Computed values

At the r2SCAN level, Mg2Ir2Sn (P4/mbm) shows a rigidity modulus of 39 GPa and an elastic modulus of 106 GPa.
At the PBE level, HfCrGe (Pnma) shows a rigidity modulus of 75 GPa and an elastic modulus of 187 GPa.